Calculated properties

Within r²SCAN, KSrIrTaO₆ (space group F4̄3m) is found to have a highest magnetic moment on any atom of 0.44 μ_B, a μ_0M of 0.09 T, an absolute DOS spin polarization at E_F of 87 % and an energetic preference for ferromagnetism over the lowest-lying alternative ordering of 20 meV per magnetic atom.

alpha-PdSn₂ was studied in r²SCAN, where its total magnetic moment per atom equals 0.0 μB/atom.

Within r²SCAN, TlScSiSeS3 (space group P212121) is found to have a calculated VBM–CBM gap of 2.2 eV.

Within r²SCAN, NiPt3 (space group R-3m) is found to have an energy above the convex hull of competing phases of 9 meV/atom and a density of states at the Fermi level of 0.82 per eV per atom.

Within r²SCAN, TlBiS₂ (space group C2/m) is found to have a total magnetic moment per atom of 0.0 μB/atom.

PbCl4 (space group C2/c) was studied in r2SCAN+rVV10, where its K_0 equals 10 GPa.

Dy3Ni6Al2 (space group Im-3m) was studied in r²SCAN (remark: 4f moments left out), where its total magnetic moment per atom equals 0.0 μB/atom.

Rb₂SrCa₆ (space group P3̄m1) was studied in r2SCAN+rVV10, where its V/N equals 50 Å^3/atom.